Simulation summary

DFT-r2SCAN predicts that Cu substituting for Co at the coincidence interface of Si-terminated CoSi2(111) with Ta-terminated WC-type TaN(0001) (substituting on the most compressed Co site, one solute atom per 0.86 nm², matched at 7:12 surface cells, rotated by 10.9°, TaN strained by -2.2% and -2.2%) (remark: not checked against measurements; an idealized interface, with no sites tried inside the TaN) has a segregation energy from a substitutional site in bulk CoSi2 (negative if bound) of 0.32 eV.
DFT-r2SCAN predicts that Si substituting for Co at the coincidence interface of Si-terminated CoSi2(111) with Si-terminated 3C-SiC(111) (Γ = 1/1.10 nm⁻² (antisite atoms), 9:13 surface-cell registry, azimuthal rotation 13.9°, SiC strained 1.5% and 1.5%) (remark: not checked against measurements; an idealized interface, with no sites tried inside the SiC) has a segregation energy from a substitutional site in bulk CoSi2 (negative if bound) (most stable site) of -0.13 eV.
DFT-r2SCAN gives substitutional Ni on Co sites at the Σ11 (113)[1-10] symmetric tilt grain boundary of fluorite-type CoSi2 (areal solute density 1/0.94 nm⁻²) (remark: not checked against measurements) a segregation energy from a substitutional site in bulk CoSi2 (negative if bound) (most stable site) of 0.12 eV.
r2SCAN+rVV10 predicts that S substituting for Si at the coincidence interface of Si-terminated CoSi2(111) with two sheets of graphene (substituting on the most compressed Si site, one solute atom per 1.10 nm², matched at 3:7 surface cells, rotated by 10.9°, graphene strained by 0.1% and 0.1%) (remark: not checked against measurements; an idealized interface, with no sites tried inside the graphene) has a segregation energy from a substitutional site in bulk CoSi2 (negative if bound) of -0.16 eV.
DFT-r2SCAN predicts that Cl substituting for Si at the coincidence interface of Si-terminated CoSi2(111) with β-Si3N4(0001) (one solute atom per 0.49 nm², matched at 4:1 surface cells, rotated by 0°, Si3N4 strained by -1.2% and -1.2%) (remark: not checked against measurements; an idealized interface, with no sites tried inside the Si3N4) has a segregation energy from a substitutional site in bulk CoSi2 (negative if bound) (most stable site) of -0.55 eV.
DFT-r2SCAN predicts that the As_Si substitutional defect at the coincidence-site-lattice interface of Si-terminated CoSi2(111) and Ti(0001) (substituting on the most compressed Si site, one solute atom per 0.86 nm², matched at 7:12 surface cells, rotated by 10.9°, Ti strained by -2.2% and -2.2%) (remark: not checked against measurements; an idealized interface, with no sites tried inside the Ti; the partner has distorted; the host has moments that may be an artifact; the interface was relaxed in a higher electronic state) has a segregation energy from a substitutional site in bulk CoSi2 (negative if bound) of -0.13 eV.